DFT results

r2SCAN on HSE06 geometries predicts that Hᵢ in o-hafnium(IV) oxide [Pca2₁] (charge 0, spin 1/2, about C1 symmetry, nucleus: Hf with 7 O at 2.03 to 2.27 Å, 4.66 Å from the atom with the most spin) (remark: hardly checked against measurements for such a metal; this charge is never the stable one; the electron may be partly the host's own; the orbital term is left out, and may be large; the isotropic part lacks core polarization) has an isotropic ¹⁷⁷Hf hyperfine coupling a of 19.6 MHz and an axial ¹⁷⁷Hf hyperfine coupling b (A∥ = a + 2b) of 0.59 MHz.